CdAu₄La₂Ge (space group R3̄m), +1.6% (101̄0) biaxial strain
functional: PET-OMat-S (machine-learned potential)
V/N: 24 Å³ per atom

MoTaS₃Se (space group P3m1)
functional: rev-vdW-DF2
V/N: 19 Å³ per atom

NiPtGe₂ (space group Pmc2₁)
functional: SevenNet-l3i5 (machine-learned potential)
V/N: 15 Å³ per atom

Pb2AlBiO6 (space group Fm-3m), at 4 GPa
functional: PET-OMat-S (machine-learned potential)
V/N: 13 Å³ per atom